Calculated properties

We ran MACE-MPA-0+D3(BJ) (machine-learned potential) on ordered Hf0.5Ti0.5I4 in C2 and found that its mean atomic volume is 38.5 Å^3/atom.

We ran SevenNet-l3i5 (machine-learned potential) on IrCrO4 in Cmmm (remark: not the ground state) and found that its mean atomic volume is 10.7 Å^3/atom.

When Ag2PdSnO4 in I-4m2 is calculated with SevenNet-l3i5 (machine-learned potential), the mean atomic volume is 13.5 Å^3/atom.

We ran GFN1-xTB (tight binding) on ordered Sn0.5Ge0.5 in C2/m and found that its mean atomic volume is 19.8 Å^3/atom.

We ran r²SCAN on Ru2Rh in Cmcm (biaxial ε∥ = -3%, (100) plane) and found that its mean atomic volume is 13.1 Å^3/atom.

We ran DFT-LDA on CuCo2GaO4 in C2/m and found that its mean atomic volume is 9.7 Å^3/atom.

When orthorhombic CoSb2 is calculated with SevenNet-l3i5 (machine-learned potential) (remark: doubtful: it relaxed to a cell whose proportions differ from the given one's by over 8%), the mean atomic volume is 20.8 Å^3/atom.

When Pb2SiN4 in Pm is calculated with DFT-LDA, the mean atomic volume is 14.0 Å^3/atom.

We ran PET-OMat-S (machine-learned potential) on Ta3Mo2CrN6 in P3m1 and found that its mean atomic volume is 10.3 Å^3/atom.

We ran GGA-PBEsol on Hg3SSe2 in P-3m1 and found that its mean atomic volume is 22.1 Å^3/atom.

When Si5C3 in P-43m (biaxial ε∥ = +3%, (001) plane) is calculated with GGA-PBEsol, the mean atomic volume is 12.9 Å^3/atom.

When CoIr2Si6 in P-3m1 ([1-100] axis strained uniaxially by +2%) is calculated with GGA-PBE, the mean atomic volume is 14.8 Å^3/atom.